When tetragonal MgCdGe2As4 (I-4, tetragonal) (at 3 GPa) is calculated with DFT (LDA), the calculated band gap is 0.36 eV.

When orthorhombic lanthanum yttriate (Pnma, orthorhombic) is calculated with DFT-r2SCAN, the atomic volume is 15.3 Å³ per atom.

When tetragonal Cd2OTe (I-42d, tetragonal) is calculated with DFT (LDA), the ΔE_f is -0.71 eV atom⁻¹.

We ran DFT-HSE06 on cubic NaMgIrH6 (F-43m, cubic) and found that its calculated lowest direct bandgap is 5.087 eV.

We ran DFT-HSE06 on Ru3Zn2Si (Cmmm) and found that its softest optical mode frequency at q = 0 (negative if unstable) is 54.44 cm^-1.

We ran vdW-DF-cx on hexagonal Ba2ZnCuP2 (P-6m2, hexagonal) and found that its average DOS within approximately ±0.2 eV of the Fermi level is 0.551 states/eV per atom and its largest atomic spin magnetic moment is 0.000 μB.

When tetragonal Y3Ru2Ni (P4/mmm, tetragonal) (-1% biaxial strain in the (110) plane) is calculated with SevenNet-0 (machine-learned potential), the atomic volume is 19.7 Å³ per atom.

When tetragonal Li2GeMoN4 (I-4, tetragonal) (+1% biaxial strain in the (001) plane) is calculated with DFT-PBEsol, the atomic volume is 11.9 Å³ per atom.

We ran AM05 on hexagonal dipotassium disulfide (KS) (P6_3/mmc, hexagonal) and found that its atomic volume is 30.6 Å³ per atom.

We ran HISS on tetragonal Sn3Ge5 (P-4m2, tetragonal) (-0.75% biaxial strain in the (110) plane) and found that its energy difference ΔE with respect to the unstrained lattice is 1.146 meV atom⁻¹ and its average in-plane stress (tensile positive) is -0.929 GPa.

When rhombohedral Mg2In3 (R-3m, rhombohedral) is calculated with DFT (LDA), the ΔE_f is -0.09 eV atom⁻¹.

When Hf2TeSe (Imma) is calculated with r2SCAN+D3(BJ), the avg. distance from Se to its 5 NNs is 2.755 Å.